DFT results

Compound & Symmetry & System & Method & Remark & Surface energy [J/m2] \\
\hline
Ba3IrO7 & P4/mbm & (100) surface, 11.6 Å film & DFT-PBEsol & - & 0.4 \\
hexagonal Ca$_3$NiIn$_3$Ge$_2$ (10-10) surface & P-62m & slab thickness = 18.9 Å & r²SCAN+rVV10 & - & 1.1 \\
monoclinic dilanthanum trisulfide (010) surface & C2/m & slab thickness = 18.9 Å & vdW-DF3-opt1 & doubtful: it includes the strain energy of another functional's geometry & 0.5 \\
tetragonal PdNi$_4$Cu$_4$ (110) surface & I4/mmm & slab thickness = 10.7 Å & HISS & doubtful: it includes the strain energy of another functional's geometry & 0.7 \\